{"formula": "MgSn₅O₆", "sg": "P4mm", "case": "+2.4% biaxial strain in the (001) plane", "xc": "PBE+D3(BJ)", "computed band gap [eV]": 0.80}
{"formula": "ZrSiO₄", "sg": "P4/nbm", "case": "+4.5% shear strain between [100] and [001]", "experimental value": "unstrained ZrSiO4 (phase not stated): band gap = 6.5 eV (approximate)", "xc": "HSE06@PBE", "computed band gap [eV]": 5.48}
{"formula": "Ga₂Al₃P₂As₃", "sg": "Cm", "case": "+1.2% biaxial strain in the (001) plane", "xc": "PBE", "energy relative to the unstrained cell [meV/atom]": 2.357, "mean in-plane stress, positive in tension [GPa]": 1.431}
{"formula": "Mn₃AuZn₂", "sg": "Cmmm", "case": "+0.8% uniaxial strain along [001]", "xc": "PBEsol", "longest distance from Au to its first shell of neighbours [Å]": 2.724, "mean transverse strain [%]": -0.408}